Within HSE06, a sheet of InSe (-2% biaxial strain in its plane) is found to have a computed Eg^dir of 2.609 eV.

Within PBE0@PBE, GaInO3 in P63/mmc (on the lattice of LuGaO3) is found to have a computed Eg^dir of 3.511 eV. In the lab, unstrained GaInO3 (β-Ga2O3 type, C2/m) shows a band gap of 3.3 eV (approximate).